First-principles data

Rb3 Sb1 Te6 Y2 [C2/m]
functional: r2SCAN+rVV10
energy above hull: 2 meV/atom
cohesive energy: 3.72 eV/atom
density: 4.96 g/cm³
formation energy with spin-orbit coupling: -1.298 eV/atom

Eu1 Li1 Lu1 S3 [C2/m]
functional: r2SCAN
electrons per atom (filled shells, S 3p): 4.8
band centre from the Fermi level (filled shells, S 3p): -4.07 eV

C12H12O4 [P21]
functional: r2SCAN+rVV10
mean Bader basin volume (C): 9.0 Å³
mean Bader basin volume (H): 5.0 Å³
mean Bader basin volume (O): 16.0 Å³

Am1 Li3 S3 [R-3]
functional: r2SCAN
sizes of spin moments (with spin-orbit coupling, Am): 5.67 μB
net spin moment (with spin-orbit coupling): 5.85 μB per formula unit

ordered NpOBr0.5Cl0.5 [P4mm]
functional: r2SCAN+U
net moment: 1.33 μB per atom

SrPd9Ge3 [C2/m]
functional: r2SCAN
states at the Fermi level: 0.45 per eV per atom

Mg10Ir19B16 [I-43m]
functional: r2SCAN
mean Bader basin volume (Mg): 6.0 Å³
mean Bader basin volume (Ir): 21.2 Å³
mean Bader basin volume (B): 7.9 Å³

Ni5 Sn1 [Cmmm]
functional: r2SCAN
shear modulus: 77.8 GPa
Young's modulus: 205 GPa
Poisson ratio: 0.32
density: 9.58 g/cm³
hydrostatic bulk modulus: 188 GPa
universal anisotropy index: 0.79

Cl6 K2 V1 [Pnnm]
functional: r2SCAN+U+rVV10
site moments (V): 0.97 μB

Ba13 In2 [P-1]
functional: r2SCAN
bulk modulus: 10 GPa

Hg1 I6 Ti1 V1 [P312]
functional: r2SCAN+U+rVV10 shifted to the HSE06 gap
refractive index at 589 nm (across c): 3.05
refractive index at 589 nm (along c): 2.84

Ca1 Ga4 Pd6 [P-6m2]
functional: r2SCAN
field gradient Vzz (Ca): -1.39 ×10²¹ V/m²
field gradient's asymmetry (Ca): 0.00
quadrupole coupling size (Ca): 1.38 MHz
highest NQR line (Ca): 0.295 MHz

As1 Mg1 Na1 O4 [I-4]
functional: r2SCAN
distance to the next valence band: 0.00 eV

Tl3TiSb3S8 [R-3m]
functional: r2SCAN+rVV10
mean electron mass: 0.20 electron masses

ZnSc3N2 [P63/mmc]
functional: r2SCAN
quadrupole coupling size (N): 0.135 MHz
highest NQR line (N): 0.101 MHz

Al3 Au5 Zn2 [P-1]
functional: r2SCAN
states at the Fermi level per eV per atom of its element (Au 5d): 0.070
states at the Fermi level per eV per atom of its element (Zn 3d): 0.006
states at the Fermi level per eV per atom of its element (Al 3p): 0.33